| Crystal | Case | Theory | Mean separation of the defect's nitrogen atom from 3 neighbouring nitrogen atoms [Å] |
|---|---|---|---|
| 2H-AlN | antisite N on the Al sublattice ($\mathrm{N_{Al}}$), Cs geometry, charge q = +3 | HSE06 at r2SCAN's lattice | 1.355 |